Simulation summary

crystal, system, method, remark, "H-Ru distance at the transition state (a bond that the reaction breaks, longer of two) [Å]", lower bound on the transition state's imaginary frequency [cm-1]
Ru(0001) clean surface, "reaction Cl* + SiH3* → SiH3Cl (ligand's removal by a reducing agent's fragment; following SiH3Cl → SiH3* + Cl*; the grafted Si is bonded to three Ru of the surface), 1.01 nm² cell", r2SCAN+rVV10, other bonds change too, 1.80, 175